DFT results

the reaction Rh(C2H4)(Cp)* → Rh(Cp)* + C2H4* on Si-terminated MnP-type RhSi(011) (axes b < a < c) was studied in r²SCAN+rVV10//rev-vdW-DF2 (remark: this method puts whole depositions too far uphill), where its reaction energy (each species adsorbed separately) equals -0.73 eV.
Within HSE06 on r²SCAN geometries, a Zn atom (bonded to 4 O; 3.88 Å from the defect) at an O vacancy (charge 0; the missing O was bonded to 1 In and 3 Zn; nearest metals Zn at 1.7 Å, Zn at 1.8 Å, Zn at 2.1 Å, In at 2.2 Å and Zn at 2.9 Å) in amorphous In-Zn oxide (In:Zn = 1:5) (remark: such values missed their lab check; a learned potential made the glass; it may ionize in a larger cell) is found to have a quadrupole coupling C_Q of ⁶⁷Zn of 26.2 MHz.